Calculated properties

formula & space group & system & method & remark & result \\
\hline
sphalerite ZnSe & - & hydrogen–chlorine defect pair (H$_{\mathrm{i}}$–Cl$_{\mathrm{Se}}$), charge 0, C2v symmetry, local vibrational mode: the 3rd highest of 4, a bend or wag of H across its bonds to Zn and Zn & PBEsol at r²SCAN's lattice & - & harmonic mode frequency ω (64-site supercell, Brillouin zone sampled at one point) 548 1/cm \\
clean monoclinic HfO$_{2}$($\bar{1}$11) slab & - & surface Hf atom (bonded to 5 O, and to O of the adsorbate; 1.1 Å below the adsorbate-free surface's top heavy atom) beside intact adsorbed EtCOOH, areal coverage of 0.76 per square nanometer & HSE06 ΔSCF on r²SCAN+rVV10 geometries & its lab check passed, but had no case like this; its calibration, in a metal, may not carry over; at best metastable, as a reacted form is lower; a bond of the surface opens; less sure for a transition metal in a compound & BE(Hf 4f7/2) relative to E$_{vac}$ of the surface prior to adsorption (single-line experimental calibration) 21.45 eV \\
amorphous GaZnO_x (Ga/Zn = 1/1) & - & Ga atom (with a share of the trapped electrons; neighbours O at 1.85, 1.87 and 1.94 Å; nearest metal Ga at 2.59 Å; 3.73 Å from the defect) at interstitial H (charge -1; as a hydroxyl; nearest metals Zn at 2.2 Å, Zn at 2.4 Å, Ga at 2.5 Å, Ga at 3.0 Å and Ga at 3.0 Å) & r²SCAN & such values missed their lab check; a learned potential made the glass; metals trap two of the electrons; includes a lasting rearrangement of the glass; the sign means little, as η is near 1 & C_Q(⁷¹Ga) 13.5 MHz; EFG tensor asymmetry 0.87 \\
wurtzite AlN & No. 186 & zirconium–hafnium defect pair (Zr$_{\mathrm{Al}}$–Hf$_{\mathrm{Al}}$), charge 0, spin 1, about Cs symmetry, nucleus: Zr with 5 N at 2.09 to 2.79 Å, part of the defect and with the most spin & PBEsol on HSE06 geometries & hardly checked against measurements for such a metal; the ground state is unsure; the orbital term is left out, and may be large; the isotropic part lacks core polarization & anisotropic component (A∥ − A$_{iso}$)/2 of the ⁹¹Zr hyperfine tensor -7.95 MHz \\
amorphous In-Ga-Zn oxide (In:Ga:Zn = 2:1:2) & - & O atom (bonded to 2 Ga and 1 Zn; 2.67 Å from the defect) at an O vacancy (charge 0; the missing O was bonded to 1 In, 1 Ga and 1 Zn; nearest metals Ga at 1.6 Å, In at 1.6 Å, Zn at 2.0 Å, In at 3.3 Å and Zn at 3.4 Å) & HSE06 on r²SCAN geometries & such values missed their lab check; a learned potential made the glass & C_Q(¹⁷O) 4.60 MHz \\
H/Ge(100)-(2×1) at 1 ML coverage (one H on each dimerized Ge) & - & gain peak (mostly the umbrella of CH3 bonded to N) in the infrared difference spectrum (after less before, reacting groups only, field normal to the surface, 20 cm-1 line width) of the step Ge-H* + Hf(NEtMe)4 → Ge-NEtMe* + HfH(NEtMe)3, 1.3 nm² surface cell & r²SCAN+rVV10 & not checked against measurements; the product may have lower forms & IR intensity gained per cell (single-line equivalent at equal height) 1.2 km/mol \\
fifth transition state in the aqueous cleavage of the Si-O bond of Si(OSiH3)F2-OSiH3 (a cluster model of SiO2) by OH⁻ & - & 6 further explicit waters, etchant at 1 mol/L, associative path; at this point: Si-O breaks & ωB97M-V/SMD//B3LYP-D4 & - & Wiberg bond index (WBI) for the Si-O bond to the departing group 0.18; intrinsic atomic orbital (IAO) charge on the Si center 1.91 e; IAO-derived partial atomic charge on the O being displaced -0.87 e \\
Si$_{32}$P$_{4}$O$_{74}$ supercell representing PSG with Si/P = 8 & - & reaction Si-O + H2S → Si-SH + H-O of one molecule with one Si-O bond, attack at the Si of one SiO4 unit, 1.61 Å bond taken as typical, leaving O shared by 2 Si with a bridging angle of 158° & r²SCAN+rVV10 & this method missed its lab check on reaction energies; the glass is a bond-switching model & reaction free energy (25 °C, 1 bar of each gas) 1.54 eV; reaction free energy (400 °C, 1 bar of each gas) 2.15 eV; reaction free energy (900 °C, 1 bar of each gas) 2.91 eV \\
4H-SiC (11$\bar{2}$0), clean & - & C atom (bonded to 3 H and C; one of 2 alike) of intact adsorbed acetylacetone (enol), areal coverage of 0.93 per square nanometer & PBEsol ΔSCF on r²SCAN+rVV10 geometries & not checked against measurements; at best metastable, as a reacted form is lower & C 1s binding energy shift referenced to gas-phase 2,4-pentanedione (C bonded to 3 H and C), mean over 2 such atoms -1.50 eV \\
Ni3Al & Pm-3m & antisite disorder, long-range order parameter 0.00, where 1 is ordered and 0 random, begun with parallel moments & PBEsol & - & crystallographic density D$_{x}$ 7.65 g cm⁻³; volume change relative to the perfect crystal with the same number of lattice sites (uncertainty at least 0.5 percentage points) 1.5 % \\
SiO$_{2}$ on Si$_{0.75}$Ge$_{0.25}$(001) strained to the silicon lattice & - & Si dangling bond (backed by two Si and one Ge, a model of the Pb1 centre) with B in place of the Si near the interface, located in Si$_{0.75}$Ge$_{0.25}$, interface 1 at a distance of 1.0 Å & HSE06 & one site in one model; not checked against measurements & passivation reaction energy (negative if exothermic) exchanging atoms with α-rhombohedral B and Si (Fermi level at mid-gap of Si0.75Ge0.25) 0.03 eV \\
amorphous indium gallium zinc oxide with an atomic ratio of In:Ga:Zn = 4:1:1 & - & O atom (bonded to 2 In and 1 Ga; 3.48 Å from the defect) at interstitial H (charge +1; as a hydroxyl; nearest metals Ga at 2.3 Å, Ga at 2.6 Å, In at 2.7 Å, Zn at 3.2 Å and In at 3.2 Å) & r²SCAN & such values missed their lab check; a learned potential made the glass & C_Q(¹⁷O) 5.79 MHz; EFG tensor asymmetry 0.34 \\
reaction Ir(C2H4)2(Cp)* → Ir(C2H4)2* + (Cp)* on Ir(111) precovered with 1.2 (Cp) per nm² & - & supercell area of 1.61 nm² & harmonic transition-state theory on rev-vdW-DF2 & this method missed its lab check on clean surfaces' barriers; any barrier to entering the layer is left out; DFT didn't follow the whole path; may be too fast, as any rise to the separated fragments isn't counted & common logarithm of the reaction probability per surface collision from the gas phase at 300 °C, layer blocking not included -6.0 \\
Mo(110)/a-Al$_{2}$O$_{3}$/Mo(110) stack with 6.2 extra O atoms per nm² & - & O atom (bonded to 1 B at 1.37 Å and 1 Al at 1.77 Å with an angle of 119°; bonded to the added B; 2.5 Å into the amorphous Al2O3 from the electrode's outer plane) at interstitial B (1.2 Å outside the electrode's outer plane) in a stack & r²SCAN & one small model of the interface; the stack has a lower, rebuilt form; includes a wider rearrangement of the stack; atoms move off their sites & ground-state atoms-in-molecules (AIM) charge on O -1.68 e; occupancy gain of the atom carrying the core hole (states within about ±1 eV of E$_{F}$) -0.03 \\
LiF(100) surface & - & ligand transfer F* + BFCl2 → Cl* + BF2Cl, which hands Cl to a top Li atom (originally bonded to 5 F), 1.18 nm² supercell & r²SCAN+rVV10 & this method missed its lab check on barriers; a higher saddle may lie on the way; a lower path may exist; the saddle covers only a later part of the step; the saddle covers only part of the step & E$_{a}$,rev (from the adsorbed products) 0.33 eV \\
the gas-phase dissociative electron attachment e⁻ + MoO2H(iPr-amd) → MoO2H⁻ + iPr-amd & - & iPr-amd: N,N'-diisopropylacetamidinato & r²SCAN-D4//ωB97X-D3(BJ) & not checked against measurements & minimum energy thermochemically required for the reaction at 0 K 2.37 eV \\
initially bare GaAs(110), after adsorbing 4.4 HCl per nm² & - & removal of one surface atom as GaCl3(g), 1.35 nm² cell & r²SCAN+rVV10 & not checked against measurements; an upper bound & energy cost of removal at the easiest site found, with any ligands abstracted from the surface 3.75 eV \\
gas-phase reaction HfCpF3 → HfCpF2 + F & - & - & a collision-limit estimate on ωB97M-V//PBE0-D3(BJ) & not checked against measurements & log10 of an upper bound on the high-pressure rate constant in s⁻¹ at 200 °C -54.4; log10 of an upper bound on the high-pressure rate constant in s⁻¹ at 300 °C -41.9; log10 of an upper bound on the high-pressure rate constant in s⁻¹ at 400 °C -33.2 \\
amorphous InZnO_x (In/Zn = 5/1) & - & In atom (bonded to 5 O; to 6 O without the defect; 3.11 Å from the defect) at interstitial H (charge -1; as a hydroxyl; nearest metals Zn at 2.5 Å, In at 2.7 Å, In at 2.9 Å, In at 2.9 Å and In at 3.1 Å) & r²SCAN & not checked against measurements; a learned potential made the glass; it may ionize in a larger cell; metals trap two of the electrons, and in HSE06 such forms are almost never as stable as charge +1; includes a lasting rearrangement of the glass; without the cell's charged background, about 0.2 eV higher per unit of positive charge; with the core hole its sign may differ & In 1s XPS binding energy shift (initial-state approximation) referenced to the mean of all In sites in the defect-free film -0.11 eV; change in the atom's initial-state In 1s binding energy on introducing the defect 0.07 eV \\
MoI$_{4}$ on the Si-terminated (112) surface of tetragonal MoSi$_{2}$ bearing 6.5 CH$_{3}$ species per nm² & - & supercell area of 1.24 nm² & rev-vdW-DF2 & the surface itself rearranges; the layer has a lower arrangement that the search missed; may include a further rebuilding of the surface & net Bader charge of the adsorbate -0.12 e; Δφ on adsorption 0.55 eV; highest-frequency harmonic mode of the adsorbate 252 1/cm \\
Mo_5/m-ZrO$_{2}$($\bar{1}$11) (clean surface) & - & energetically best mounded or standing shape & r²SCAN+rVV10 & - & minimum Mo–Mo distance within the cluster 2.25 Å; shortest interatomic distance to O in the surface 2.09 Å; net Bader charge of the cluster 0.98 e; Hirshfeld-partitioned net spin moment on the supported cluster 0.1 μB; adhesion energy relative to the free cluster frozen in its supported geometry (positive = bound) 7.95 eV \\
α-cristobalite SiO2(101) with 4.9 single silanols per nm² & - & band of the rock of SiH3 bonded to O (2 modes per cell) at the reacting site after the step O-H* + SiH3(NiPr2) → O-SiH3* + HNiPr2, 1.6 nm² cell & r²SCAN+rVV10 & such values missed their lab check in r2SCAN+rVV10; the product may have lower forms; less sure, as it couples to atoms that were held & lower end of the band's harmonic frequency range 736 1/cm; harmonic wave number of the uppermost mode in the band 750 1/cm; harmonic IR band position for out-of-plane polarization 736 1/cm; harmonic vibrational wavenumber for polarisation in the surface plane 745 1/cm \\
W substituting for Ru at the coincidence interface of RuAl(110) with Ti-terminated TiN(111) & - & one solute atom per 1.64 nm², matched at 13:21 surface cells, rotated by 11.3°, TiN strained by 1.7% and -1.2% & r²SCAN & not checked against measurements; an idealized interface, with no sites tried inside the TiN & energy of the solute at its most stable segregation site minus that on a substitutional site in bulk RuAl 0.04 eV \\
cubic Nb & No. 229 & Sn on Nb's site at the 1/2⟨111⟩ screw dislocation, 1/2⟨111⟩ dislocation, line along ⟨111⟩, one defect every 8.5 Å along the dislocation & PBEsol & - & nearest-neighbor distance of Sn at the dislocation core 2.81 Å; Löwdin charge on Sn at the dislocation core -0.36 e; core-centre distance of the minimum-energy site 3.2 Å; ΔV/V (Voronoi) of its most favorable site in the clean core 0.8 % \\
Al(CH$_{3}$CH(CH$_{2}$)CH$_{3}$)2(CH$_{2}$CHCH$_{2}$) adsorbed on Al-terminated NiAl(100) & - & - & rev-vdW-DF2 & - & ΔZPVE on adsorption -0.11 eV; ΔWF on adsorption, 1.49 nm² per adsorbate -0.33 eV; highest-frequency harmonic mode of the adsorbate 2993 1/cm \\
interstitial sulfur impurity just beneath the (0001) face of titanium & - & energetically most favourable site up to 2.15 Å into the slab, at 1.9 S atoms per square nanometre & rev-vdW-DF2 & magnetic, but relaxed without spin & ν$_{min}$(S) (lowest of 3 modes, fixed host) 291 1/cm; middle of the three vibrational frequencies of S (host atoms fixed) 326 1/cm; vibrational wavenumber of S in the frozen host (highest of its three modes) 376 1/cm \\
cubic SrF$_{2}$ & No. 225 & cleavage on the (111) plane, fluorite structure, cleaved between atomic layers 1.67 Å apart, both surfaces F-terminated & r²SCAN & - & decohesion stress at 0.15 Å opening without atomic relaxation 5.55 GPa; decohesion stress at 0.3 Å opening without atomic relaxation 7.46 GPa; decohesion stress at 0.41 Å opening without atomic relaxation 7.82 GPa; decohesion stress at 0.45 Å opening without atomic relaxation 7.73 GPa; decohesion stress at 0.6 Å opening without atomic relaxation 7.05 GPa; decohesion stress at 0.8 Å opening without atomic relaxation 5.81 GPa \\
alpha-Ga2O3 & R-3c & interstitial Au & HSE06 & the guest may have taken a host atom's site; this charge state isn't settled & d$_{min}$(Au–O), q = +5 1.97 Å; d$_{min}$(Au–O), q = +4 1.97 Å; d$_{min}$(Au–O), q = +3 1.97 Å; d$_{min}$(Au–O), q = +2 2.06 Å \\
bulk InAs (F-43m) in which Sn substitutes for 6.25% of the As (N_Sn = 1.1×10²¹ cm⁻³) & - & periodic doping, neutral charge state, lattice vectors held at pristine r2SCAN+rVV10 values, SOC off & HSE06 on r²SCAN geometries & not checked against measurements & impurity potential seen by holes 0.26 eV from E$_{V}$ at a crystal momentum transfer of 0.73 Å⁻¹ (rms matrix element × V$_{cell}$) 200 eV Å³ \\
non-crystalline Y$_{2}$O$_{3}$ & - & reaction Y-O + NH3 → Y-NH2 + H-O of one molecule with one Y-O bond, at a 2.33 Å bond chosen for low product energy, attacked Y: 7 O, leaving O: 4 Y at 103°, 132° and 139° to the bond & PBE0-D3(BJ) on r²SCAN+rVV10 geometries & barely checked against measurements; a learned potential made the glass; other bonds change too; probably about 0.2 eV too low, to judge by coupled cluster on molecules; the search is unsure in glasses with a metal & reaction barrier measured from the molecule's most stable state beside the bond 0.31 eV \\
gaseous Cr(C2Me2)(CO)4 & - & name: (2-butyne)tetracarbonylchromium & ωB97M-V//ωB97X-D3(BJ) & not checked against measurements & vertical ionization energy 7.48 eV; vertical EA 0.44 eV; adiabatic EA 0.87 eV; VDE of the anion 1.40 eV \\
amorphous indium gallium zinc oxide with an atomic ratio of In:Ga:Zn = 2:1:1 & - & O atom (neighbours Zn at 1.83 Å (which has 3 O), Zn at 1.95 Å (5 O), Zn at 1.97 Å (4 O); 2.78 Å from the defect) at interstitial H (charge -1; as H on metal; nearest metals In at 1.8 Å, In at 2.7 Å, Zn at 2.8 Å, Zn at 2.9 Å and Zn at 3.5 Å) & LAK on r²SCAN geometries & such values missed their lab check; a learned potential made the glass; usually not the lowest form at this charge & C_Q(¹⁷O) -3.86 MHz; EFG tensor asymmetry 0.68 \\